Within HSE06+D3, an atomically thin sheet of monoclinic ZrS2I2 (C2/m, no. 12) (4-layer) is found to have a calculated VBM–CBM gap of 2.3 eV.

Within ωB97X, cubic Ti4Fe3RuAl8 (P-43m, no. 215) is found to have a calculated VBM–CBM gap of 4.5 eV.

Within LDA, rhombohedral AlB3As4 (R3m, no. 160) (remark: doubtful: the gap is so narrow that the bands may be crossed or inverted) is found to have a calculated VBM–CBM gap of 0.0 eV.

Within PBEsol, the (11-20) surface of Sc2In3N5 (R3m) (3.5 Å film) is found to have a calculated VBM–CBM gap of 1.3 eV.